Simulation summary

formula & space group & case & method & remark & total magnetization of the cell [Bohr magnetons] & largest local magnetic moment (spin contribution) [Bohr magnetons] \\
\hline
Ca4IrO6 & No. 167 & Cr substitutional on Ir (Cr_Ir), substituted fraction x = 1/4 & SOGGA11 & doubtful: the moment doesn't fit the electron count, so bands are partly filled on this k-mesh & 2.189 & 2.206 \\
YGaAl6N8 & No. 111 & neutral interstitial Cu atom (Cu_i), 32-site supercell & DFT (PBEsol) & doubtful & 0.253 & 0.009 \\
NaLaHf2O6 & No. 44 & Sb substitutional on Hf (Sb_Hf), substituted fraction x = 1/8 & DD-PBE0 & doubtful & 0.500 & 0.111 \\
wurtzite-derived Mg2PN3 & - & Mn substitutional on P (Mn_P), substituted fraction x = 1/6 & DFT (PBEsol) & - & 2 & 1.664 \\
YVO4 & I41/amd & Br substituting for O, 1 in 24 & r2SCAN meta-GGA & - & 1.002 & 0.886 \\
ZnPVO5 & No. 15 & neutral vacancy on the P sublattice (v_P), 32-site supercell & r2SCAN+D3(BJ) & - & 3 & 0.787 \\
chalcopyrite AgInTe2 & - & Sb substitutional on Te (Sb_Te), substituted fraction x = 1/16 & DFT (PBEsol) & doubtful & 0.418 & 0.071 \\
Sn3SeTe2 & No. 164 & Cl substitutional on Se (Cl_Se), substituted fraction x = 1/4 & r2SCAN+rVV10 & doubtful: the moment doesn't fit the electron count, so bands are partly filled on this k-mesh & 0.554 & 0.026 \\
6H-SiC & - & Mo substitutional on Si (Mo_Si) (site 3 of 3), substituted fraction x = 1/24 & mBEEF & - & 2 & 1.599 \\
orthorhombic SiSe2 & - & Ru substitutional on Si (Ru_Si), substituted fraction x = 1/12 & r2SCAN+D3(BJ) & - & 2 & 1.148 \\
H2CuFe2As2O10 & No. 2 & Sn substitutional on As (Sn_As), substituted fraction x = 1/4 & DFT (PBEsol) & not the ground state; doubtful: the cell isn't fully relaxed & 17 & 3.796 \\
YAgOSe & No. 166 & P substitutional on Se (P_Se), substituted fraction x = 1/8 & r2SCAN+rVV10 & doubtful: the moment doesn't fit the electron count, so bands are partly filled on this k-mesh & 0.561 & 0.155 \\